Task: estimate the r2SCAN+D3(BJ) result for Na2AgAsTe4 in #82 (remark: doubtful).
Answer: one-third of the trace of the high-frequency dielectric tensor 12.11 and n_avg (long-wavelength limit, mean over directions) 3.481

Task: estimate the r2SCAN+D3(BJ) result for AlPOTeSe2 in P1.
Answer: one-third of the trace of the high-frequency dielectric tensor 5.462 and n_avg (long-wavelength limit, mean over directions) 2.337

Task: estimate the PBEsol result for ordered Cs0.5Rb0.5Cd0.5Zn0.5F3 in #216.
Answer: one-third of the trace of the high-frequency dielectric tensor 2.667, n_avg (long-wavelength limit, mean over directions) 1.633 and extraordinary minus ordinary refractive index 0.000

Q: What does r2SCAN give for SrV2PdS8 in #147 (remark: doubtful)?
A: The one-third of the trace of the high-frequency dielectric tensor is 13.79 and the n_avg (long-wavelength limit, mean over directions) is 3.713.

Task: estimate the PBEsol result for La2HfZrO7 in #8.
Answer: one-third of the trace of the high-frequency dielectric tensor 3.824 and n_avg (long-wavelength limit, mean over directions) 1.956

Q: What does r2SCAN give for SrCaZnTe3 in Cmcm?
A: The one-third of the trace of the high-frequency dielectric tensor is 6.388 and the n_avg (long-wavelength limit, mean over directions) is 2.527.

Task: estimate the PBEsol result for Cs2RbTlPd2S4 in Cm (+1.12% shear strain between [001] and [010]) (remark: doubtful).
Answer: one-third of the trace of the high-frequency dielectric tensor 7.445 and n_avg (long-wavelength limit, mean over directions) 2.728

Q: What does PBEsol give for ordered LiMg0.5Cd0.5Sb in #115 (remark: doubtful)?
A: The one-third of the trace of the high-frequency dielectric tensor is 12.19 and the n_avg (long-wavelength limit, mean over directions) is 3.492.